Computed values

Calculations on SiI3CH3 adsorbed on Cu(111) with rev-vdW-DF2 (remark: this method missed its lab check on binding energies) yield a ΔG_ads (harmonic approximation, 200 °C, 10 Pa) of 0.44 eV, a ΔG_ads (harmonic approximation, 300 °C, 10 Pa) of 0.70 eV and a ΔG_ads (harmonic approximation, 400 °C, 10 Pa) of 0.96 eV.
Calculations on Ru(acac)3* on the Ru(101̄5) surface (acac: acetylacetonate) with r2SCAN+rVV10//rev-vdW-DF2 (remark: the same calculation in rev-vdW-DF2 missed its lab check on binding energies) yield a ΔG_ads (harmonic approximation, 200 °C, 10 Pa) of -4.68 eV, a ΔG_ads (harmonic approximation, 300 °C, 10 Pa) of -4.31 eV and a ΔG_ads (harmonic approximation, 400 °C, 10 Pa) of -3.93 eV.
With optB88-vdW//rev-vdW-DF2, we obtain for HCHO adsorbed on the W(110) surface (remark: the same calculation in rev-vdW-DF2 missed its lab check on binding energies) a ΔG_ads (harmonic approximation, 200 °C, 10 Pa) of -1.11 eV, a ΔG_ads (harmonic approximation, 300 °C, 10 Pa) of -0.85 eV and a ΔG_ads (harmonic approximation, 400 °C, 10 Pa) of -0.59 eV.
With r2SCAN+rVV10//rev-vdW-DF2, we obtain for Ir(Me-amd)(CO)2 adsorbed on Si-terminated IrSi(011) (axes b < a < c) (Me-amd: N,N'-dimethylacetamidinate) (remark: the same calculation in rev-vdW-DF2 missed its lab check on binding energies) a ΔG_ads (harmonic approximation, 200 °C, 10 Pa) of -2.44 eV, a ΔG_ads (harmonic approximation, 300 °C, 10 Pa) of -2.09 eV and a ΔG_ads (harmonic approximation, 400 °C, 10 Pa) of -1.74 eV.
Calculations on adsorbed AlCl on Al/Rh-terminated RhAl(110) with rev-vdW-DF2 (remark: this method missed its lab check on binding energies) yield a ΔG_ads (harmonic approximation, 200 °C, 10 Pa) of -1.85 eV, a ΔG_ads (harmonic approximation, 300 °C, 10 Pa) of -1.61 eV and a ΔG_ads (harmonic approximation, 400 °C, 10 Pa) of -1.38 eV.
With r2SCAN+rVV10//rev-vdW-DF2, we obtain for HMe-amd adsorbed on Si-terminated NiSi2(111) (HMe-amd: N,N'-dimethylacetamidine) (remark: the same calculation in rev-vdW-DF2 missed its lab check on binding energies) a ΔG_ads (harmonic approximation, 200 °C, 10 Pa) of -0.22 eV, a ΔG_ads (harmonic approximation, 300 °C, 10 Pa) of 0.06 eV and a ΔG_ads (harmonic approximation, 400 °C, 10 Pa) of 0.33 eV.
With r2SCAN+rVV10//rev-vdW-DF2, we obtain for MoOBr(ads) on hex. MoSi₂(101̄1) (Si-term.) (remark: the same calculation in rev-vdW-DF2 missed its lab check on binding energies) a ΔG_ads (harmonic approximation, 200 °C, 10 Pa) of -3.89 eV, a ΔG_ads (harmonic approximation, 300 °C, 10 Pa) of -3.58 eV and a ΔG_ads (harmonic approximation, 400 °C, 10 Pa) of -3.28 eV.
With rev-vdW-DF2, we obtain for CH2CHCHCH2 adsorbed on Al-terminated θ-CuAl2(001) (remark: this method missed its lab check on binding energies) a ΔG_ads (harmonic approximation, 200 °C, 10 Pa) of -0.42 eV, a ΔG_ads (harmonic approximation, 300 °C, 10 Pa) of -0.12 eV and a ΔG_ads (harmonic approximation, 400 °C, 10 Pa) of 0.17 eV.
Calculations on HN(CH₃)₂ on Al-terminated γ-TiAl(110) with optB88-vdW//rev-vdW-DF2 (remark: the same calculation in rev-vdW-DF2 missed its lab check on binding energies) yield a ΔG_ads (harmonic approximation, 200 °C, 10 Pa) of 0.10 eV, a ΔG_ads (harmonic approximation, 300 °C, 10 Pa) of 0.35 eV and a ΔG_ads (harmonic approximation, 400 °C, 10 Pa) of 0.60 eV.
Calculations on MoCl₅ adsorbed on the Mo(110) surface with RPBE//rev-vdW-DF2 (remark: the same calculation in rev-vdW-DF2 missed its lab check on binding energies; some starts fell apart, so it may be short-lived) yield a ΔG_ads (harmonic approximation, 200 °C, 10 Pa) of -2.66 eV, a ΔG_ads (harmonic approximation, 300 °C, 10 Pa) of -2.37 eV and a ΔG_ads (harmonic approximation, 400 °C, 10 Pa) of -2.09 eV.
Calculations on cyclo-C(CH₂CH₃)CH₂CH₂CH₂CH adsorbed on Co(0001) with rev-vdW-DF2 (remark: this method missed its lab check on binding energies) yield a ΔG_ads (harmonic approximation, 200 °C, 10 Pa) of 0.21 eV, a ΔG_ads (harmonic approximation, 300 °C, 10 Pa) of 0.50 eV and a ΔG_ads (harmonic approximation, 400 °C, 10 Pa) of 0.78 eV.
Calculations on adsorbed CH₃C(CH₃)O on Si/Ti-terminated Ti₅Si₃(0001) with RPBE//rev-vdW-DF2 (remark: the same calculation in rev-vdW-DF2 missed its lab check on binding energies; its magnetic state may differ from rev-vdW-DF2's; the program warned about an electronic state) yield a ΔG_ads (harmonic approximation, 200 °C, 10 Pa) of -0.12 eV, a ΔG_ads (harmonic approximation, 300 °C, 10 Pa) of 0.17 eV and a ΔG_ads (harmonic approximation, 400 °C, 10 Pa) of 0.44 eV.
With r2SCAN+rVV10//rev-vdW-DF2, we obtain for the BH₂OC(CH₃)(CHC(CH₃)(O)) adsorbate on Ni(111) (remark: the same calculation in rev-vdW-DF2 missed its lab check on binding energies) a ΔG_ads (harmonic approximation, 200 °C, 10 Pa) of -0.69 eV, a ΔG_ads (harmonic approximation, 300 °C, 10 Pa) of -0.39 eV and a ΔG_ads (harmonic approximation, 400 °C, 10 Pa) of -0.08 eV.
With r2SCAN+rVV10//rev-vdW-DF2, we obtain for HiPr-amd adsorbed on Co/Si-terminated CoSi2(110) (HiPr-amd: N,N'-diisopropylacetamidine) (remark: the same calculation in rev-vdW-DF2 missed its lab check on binding energies) a ΔG_ads (harmonic approximation, 200 °C, 10 Pa) of -0.43 eV, a ΔG_ads (harmonic approximation, 300 °C, 10 Pa) of -0.09 eV and a ΔG_ads (harmonic approximation, 400 °C, 10 Pa) of 0.24 eV.
Calculations on adsorbed SiBrCl₃ on Si-terminated TaSi₂(101̄2) with optB88-vdW//rev-vdW-DF2 (remark: the same calculation in rev-vdW-DF2 missed its lab check on binding energies) yield a ΔG_ads (harmonic approximation, 200 °C, 10 Pa) of 0.70 eV, a ΔG_ads (harmonic approximation, 300 °C, 10 Pa) of 0.95 eV and a ΔG_ads (harmonic approximation, 400 °C, 10 Pa) of 1.19 eV.
With r2SCAN+rVV10//rev-vdW-DF2, we obtain for adsorbed CH₃CN on Al/Co-terminated CoAl(110) (remark: the same calculation in rev-vdW-DF2 missed its lab check on binding energies; the slab's lower magnetic state isn't used) a ΔG_ads (harmonic approximation, 200 °C, 10 Pa) of -1.23 eV, a ΔG_ads (harmonic approximation, 300 °C, 10 Pa) of -0.97 eV and a ΔG_ads (harmonic approximation, 400 °C, 10 Pa) of -0.71 eV.